DFT results

| Crystal | Method | Remark | σ_sites of the occupied KS H level, charge -1 [eV] |
|---|---|---|---|
| interstitial H in amorphous In-Sn oxide (In:Sn = 1:1) | r2SCAN | a learned potential made the glass; probably too shallow; leaves out levels buried in the valence band | 0.25 |